Nb4Mn (I4/m) (+1% biaxial strain in the (001) plane) was studied in hybrid DFT (HSE06), where its lowest optical phonon at the zone centre (negative if imaginary) equals 150.2 cm⁻¹.

Within DFT (r2SCAN), In₂Ag₂SnSb (P4mm) is found to have a lowest optical phonon at the zone centre (negative if imaginary) of 21.29 cm⁻¹.

ZrCoSi₂ (R-3m) was studied in DFT (PBEsol), where its lowest optical phonon at the zone centre (negative if imaginary) equals 190.5 cm⁻¹, its resistivity from phonons at 300 K (in the basal plane) equals 17.70 μΩ cm, its resistivity from phonons at 300 K (along c) equals 34.72 μΩ cm, its electron-phonon coupling constant λ equals 0.379 and its electrons' mean free path at 300 K equals 5.524 nm.

Within DFT (r2SCAN), MnPbO₃ (R-3) is found to have a lowest optical phonon at the zone centre (negative if imaginary) of 85.43 cm⁻¹.